rhombohedral ordered PbSe0.5S0.5 (R-3m, rhombohedral), (10-14) surface plane
functional: r2SCAN+rVV10
ionization energy: 4.5 eV

monoclinic Cu2CdGeSeS3 (Cm, monoclinic)
functional: Boltzmann equation in r2SCAN
share of the lattice thermal conductivity that is tunnelling between modes at 300 K by the Boltzmann equation in r2SCAN: 2.51 %
ratio of the best direction's lattice thermal conductivity to the worst's at 300 K by the Boltzmann equation in r2SCAN: 1.34
lattice thermal conductivity in its worst direction at 300 K by the Boltzmann equation in r2SCAN: 3.44 W/(m K)
mean width of the phonons, as a share of their frequency, at 300 K by the Boltzmann equation in r2SCAN: 2.83 %
mean lattice thermal conductivity in r2SCAN at 300 K: 4.13 W/(m K)